First-principles data

Within DFT-PBEsol, monoclinic AgAu3Hg4I4Te4 (#6) is found to have an effective mass of electrons of 0.21 mₑ.

Within DFT-PBEsol, tetragonal BaO4SrTi (#107) (remark: doubtful) is found to have an effective mass of electrons of 0.62 mₑ.

Within DFT-r2SCAN, monoclinic Hf2O8SnTi (#3) (remark: doubtful) is found to have an effective mass of electrons of 1.30 mₑ.

tetragonal GaInTe5 (#82) was studied in DFT-r2SCAN (remark: doubtful), where its effective mass of electrons equals 0.23 mₑ.